DFT results

Ir(hfac)(CO)2(ads) → Ir(CF3C(O)CC(CF3)O)(CO)2(ads) + H(ads) on Ir(211) bearing 5.5 CH3 per square nanometre, 1.82 nm² cell, hfac: hexafluoroacetylacetonate; optB88-vdW//rev-vdW-DF2 (remark: the same calculation in rev-vdW-DF2 missed its lab check on clean surfaces' barriers); activation barrier from the adsorbed reactant 0.79 eV; energy of the transition state relative to the gas-phase reactant -1.92 eV; energy of the transition state less that on the clean surface, both relative to the gas 0.57 eV
dissociation of adsorbed CO into C* and O* on Rh(100); rev-vdW-DF2 (remark: this method missed its lab check); activation barrier from the adsorbed reactant 2.00 eV; energy of the transition state relative to the gas-phase reactant -0.12 eV
reaction Ru(hfac)2(CO)2* → Ru(hfac)2(CO)* + CO* on Ru(0001) precovered with 5.0 O per nm², 1.59 nm² cell, hfac: hexafluoroacetylacetonate; rev-vdW-DF2 (remark: this method missed its lab check on clean surfaces' barriers); activation barrier from the adsorbed reactant 0.13 eV; energy of the transition state less that on the clean surface, both relative to the gas 0.89 eV
bond scission (CH3)3CNH2(a) → CH3C(CH2)(CH3)NH2(a) + H(a) on Mo(110) with an ethylbenzene adlayer of 1.7 molecules/nm², 1.75 nm² cell, PhEt: ethylbenzene; optB88-vdW//rev-vdW-DF2 (remark: the same calculation in rev-vdW-DF2 missed its lab check on clean surfaces' barriers; the layer rearranges into a higher form than its reference, and a lower one may exist; the search may have missed a lower arrangement of the layer); activation barrier from the adsorbed reactant 1.00 eV
*AlHCl → *AlH + *Cl on NiAl(100) (Al-terminated); rev-vdW-DF2 (remark: this method missed its lab check; an earlier saddle may be higher); activation barrier from the adsorbed reactant 0.23 eV